First-principles data

Crystal; Case; Method; Remark; Result
bare TiN(100) surface; "reaction CCTBA → Co2(CO)5(C6H10)* + CO* (CCTBA = dicobalt hexacarbonyl tert-butylacetylene) at a full inhibitor layer of aniline (bound by aniline → C6H6N* + ½ H2; 4.5 per nm²), supercell area 1.78 nm², p_gas = 10 Pa"; transition-state theory on r2SCAN+rVV10; "not checked against measurements; from a constrained structure, not a true saddle; with estimated vibrations"; "Arrhenius activation energy of the reaction from the adsorbed state (250 °C) 5.06 eV; log10 of the prefactor of the reaction from the adsorbed state in s⁻¹ (250 °C) 12.9; log10 of the rate constant of the reaction from the adsorbed state in s⁻¹ (250 °C) -35.8; log10 of the reaction probability per collision (250 °C) -49.8"
bare Cu(111); "reaction Ru(C6H6)(chd) → C12H13Ru* + H* (by C-H scission; Ru(C6H6)(chd) = (benzene)(1,3-cyclohexadiene)ruthenium) at a full inhibitor layer of butanethiol (bound by BuSH → C4H9S* + ½ H2; 6.1 per nm²), less one molecule per cell,, 1.48 nm² cell, gas at 10 Pa"; transition-state theory on optB88-vdW//r2SCAN+rVV10; "not checked against measurements; with estimated vibrations"; "Arrhenius activation energy of the reaction from the adsorbed state (250 °C) 2.80 eV; log10 of the rate constant of the reaction from the adsorbed state in s⁻¹ (250 °C) -13.4; log10 of the reverse rate constant in s⁻¹ (250 °C) 9.4; log10 of the reaction probability per collision (250 °C) -25.0"
hydroxylated monoclinic HfO2(-111) surface with 2.3 terminal and 2.3 bridging OH groups per nm²; "reaction Ru(tmm)(CO)3 → Ru(tmm)(CO)2* + CO (Ru(tmm)(CO)3 = tricarbonyl(trimethylenemethane)ruthenium) at a full inhibitor layer of (dimethylamino)trimethylsilane (bound by SiMe3(NMe2) + H* → SiC3H9* + C2H7N; 3.1 per nm²), supercell area 1.31 nm², p_gas = 10 Pa"; transition-state theory on rev-vdW-DF2//r2SCAN+rVV10; "not checked against measurements; from a constrained structure, not a true saddle; with estimated vibrations"; "Arrhenius activation energy of the reaction from the adsorbed state (250 °C) 4.95 eV; log10 of the rate constant of the reaction from the adsorbed state in s⁻¹ (250 °C) -34.9; log10 of the reaction probability per collision (250 °C) -50.1"
amorphous SiO2 with 4.1 OH per nm²; "reaction O-H* + Co(iPr-amd)2 → O-Co(iPr-amd)* + HiPr-amd (Co(iPr-amd)2 = bis(N,N'-diisopropylacetamidinato)cobalt) at a full inhibitor layer of (dimethylamino)trimethylsilane (bound by SiMe3(NMe2) + H* → SiC3H9* + C2H7N; 2.8 per nm²), 1.45 nm² cell, gas at 10 Pa"; transition-state theory on r2SCAN+rVV10; "not checked against measurements; a higher saddle may lie on the way; from a constrained structure, not a true saddle; one patch of a glass that a learned potential made; the slab has a lower form; the true top may be higher; with estimated vibrations"; "Arrhenius activation energy of the reaction from the adsorbed state (250 °C) 2.53 eV; log10 of the prefactor of the reaction from the adsorbed state in s⁻¹ (250 °C) 9.3; log10 of the rate constant of the reaction from the adsorbed state in s⁻¹ (250 °C) -15.1; log10 of the reaction probability per collision (250 °C) -28.4"